trigonal ordered MoS0.5Se1.5 (P3m1), neutral Mo monovacancy (V_{Mo}) (next to 3 S and 3 Se), 24-atom supercell by DFT (LDA) -> calculated E_LUMO − E_HOMO 0.000 eV
wurtzite AlP by hybrid DFT (HSE06) -> calculated band gap 2.7 eV; vs experiment: AlP (F-43m): band gap 2.45 eV (300 K)
orthorhombic LuCu4Al8 (Immm), neutral Al monovacancy (V_{Al}) (14-fold site), 26-atom supercell by DFT (r2SCAN) -> N(E) within ~0.4 eV of E_F 0.247 states/eV per atom
monoclinic LaCu2InO4 (C2/m) by hybrid DFT (HSE06) -> calculated band gap 2.3 eV
orthorhombic Sb2Se3 (Pnma), 2D form, thickness 1 layer by PBE+D3(BJ) -> ΔE_f -0.1 eV/atom
trigonal Ga3Sc2AlP6 (P31m) by MACE-MPA-0 (machine-learned potential) -> incompressibility 70 GPa
orthorhombic Zr2SO3 (Pmn2_1) by r2SCAN+D3(BJ)-ATM -> reciprocal of the direction-averaged inverse hole effective mass 1.247 m₀
rhombohedral MoAsI (R3m), 2D form, thickness 1 layer by PBE+D3(BJ) (remark: doubtful) -> CBM depth below vacuum 5.3 eV
(110) cubic MnAu2Al surface (Fm-3m), d_slab = 6.8 Å by DFT-PBE -> mean nearest-neighbour distance 2.761 Å, z_max − z_min of the slab's atomic positions 4.718 Å, minimum distance between any two atoms 2.744 Å
gahnite (ZnAl2O4), neutral Al monovacancy (V_{Al}), 28-atom cell, chemical potentials of the pure elements by MACE-MPA-0 (machine-learned potential) -> formation enthalpy 11.5 eV
C11b WSi2 by DFT-PBE -> N(E) within ~0.4 eV of E_F 0.126 states/eV per atom
tetragonal SrCaSn2O6 (I-42m) by DFT-PBE -> highest phonon frequency at q = 0 for the cell used in the calculation 714.7 1/cm